hexagonal LiReIr4Zn2 intermetallic (P-6m2, #187)
functional: r2SCAN meta-GGA
net moment: 0.00 μB/atom

trigonal ThZnTeO6 (P-31c, #163)
functional: HSE06 hybrid DFT
net moment: 0.00 μB/atom

rhombohedral lithium beryllium nitride (Li4BeN2) (R-3m, #166)
functional: r2SCAN+rVV10
net moment: 0.00 μB/atom

orthorhombic Hf(SO4)2·4H2O (Fddd, #70)
functional: r2SCAN+rVV10
net moment: 0.00 μB/atom

rhombohedral NaGeBr3 (R-3, #148)
functional: r2SCAN+rVV10
net moment: 0.00 μB/atom

cubic lithium gold telluride (Li2AuTe) (Fm-3m, #225)
functional: DFT (PBEsol)
net moment: 0.00 μB/atom

orthorhombic Ag2Al intermetallic (Pnma, #62)
functional: r2SCAN meta-GGA
net moment: 0.00 μB/atom

rhombohedral titanium diboride (R-3m, #166)
functional: r2SCAN meta-GGA
net moment: 0.00 μB/atom

rhombohedral potassium tin sulfide (K3SnS3) (R-3, #148)
functional: r2SCAN+rVV10
net moment: 0.00 μB/atom

monoclinic tantalum niobium oxide (TaNbO5) (Cm, #8)
functional: r2SCAN+D4
net moment: 0.00 μB/atom

IrBe2 (I4/mmm)
functional: DFT (PBEsol)
net moment: 0.00 μB/atom

tetragonal sodium lanthanum disulfide (I4_1/amd, #141)
functional: r2SCAN meta-GGA
net moment: 0.00 μB/atom

tetragonal ZnSr2O2Cl2 (I4/mmm, #139)
functional: r2SCAN+rVV10
net moment: 0.00 μB/atom

cubic Sc4Au3In intermetallic (Im-3m, #229)
functional: r2SCAN meta-GGA
net moment: 0.00 μB/atom

trigonal Be3MgGe2O8 (P3, #143)
functional: r2SCAN+rVV10
net moment: 0.00 μB/atom

orthorhombic bromine(I) fluoride (Pnma, #62)
functional: r2SCAN+rVV10
net moment: 0.00 μB/atom